DFT results

rev-vdW-DF2 gives Mg in place of one Si atom 4.4 Å below the Si-terminated C54-TiSi2(111) surface (axes a < b < c) (remark: the clean surface is partly reconstructed) a h_Mg above the clean-surface top atomic plane of -4.33 Å, a Mg displacement from the ideal lattice site of 0.06 Å, a d_min(Mg–Si) of 2.54 Å, a d_min(Mg–Ti) of 2.66 Å, a Bader net atomic charge Q(Mg) of 1.43 e and a maximal displacement magnitude among host atoms of 0.17 Å. rev-vdW-DF2 gives one Mg dopant at a first-layer Cu lattice site of the Cu(100) slab a h_Mg above the clean-surface top atomic plane of 0.43 Å, a Mg displacement from the ideal lattice site of 0.43 Å, a d_min(Mg–Cu) of 2.64 Å, a Bader net atomic charge Q(Mg) of 1.34 e and a maximal displacement magnitude among host atoms of 0.06 Å. rev-vdW-DF2 gives Mg in place of one Rh atom 3.3 Å below the Si-terminated MnP-type RhSi(011) surface (axes b < a < c) a h_Mg above the clean-surface top atomic plane of -3.11 Å, a Mg displacement from the ideal lattice site of 0.24 Å, a d_min(Mg–Si) of 2.56 Å, a d_min(Mg–Rh) of 2.72 Å, a Bader net atomic charge Q(Mg) of 1.52 e and a maximal displacement magnitude among host atoms of 0.28 Å. rev-vdW-DF2 predicts that Mg in place of one Ni atom 3.8 Å below the Ni-terminated δ-Ni2Si(100) surface (axes b < a < c) has a h_Mg above the clean-surface top atomic plane of -3.57 Å, a Mg displacement from the ideal lattice site of 0.20 Å, a d_min(Mg–Si) of 2.48 Å, a d_min(Mg–Ni) of 2.55 Å, a Bader net atomic charge Q(Mg) of 1.51 e and a maximal displacement magnitude among host atoms of 0.35 Å.